Q: What does DFT (PBEsol) give for hafnium solute at the Σ11[1-10](113) symmetrical tilt grain boundary in face-centered cubic copper (one solute atom per 0.85 nm²) (remark: the same calculation in r2SCAN missed its lab check)?
A: The segregation energy from a substitutional site in bulk Cu (negative if bound) (most stable site) is -0.40 eV.

Q: What does DFT (PBEsol) give for Ir at the coincidence interface of Cu(111) with N-terminated TiN(111) (one solute atom per 0.66 nm², matched at 4:3 surface cells, rotated by 30°, TiN strained by -2.4% and -2.4%) (remark: not checked against measurements; an idealized interface, with no sites tried inside the TiN)?
A: The segregation energy from a substitutional site in bulk Cu (negative if bound) (most stable site) is 0.01 eV.